[ωB97X-D3(BJ)] gaseous Ag(dmae)⁻, doublet, rearranged, anion of: (2-dimethylaminoethoxo)silver: zero-point energy correction = 3.868 eV
[ωB97X-D3(BJ)] gaseous CrI2, name: chromium diiodide: zero-point energy correction = 0.035 eV
[ωB97X-D3(BJ)] gaseous MoBr, name: molybdenum monobromide: zero-point energy correction = 0.017 eV, harm. freq. = 276 cm⁻¹
[ωB97X-D3(BJ)] gaseous Ru(allyl)Br(CO)2⁻, doublet, anion of: (allyl)bromodicarbonylruthenium: zero-point energy correction = 2.405 eV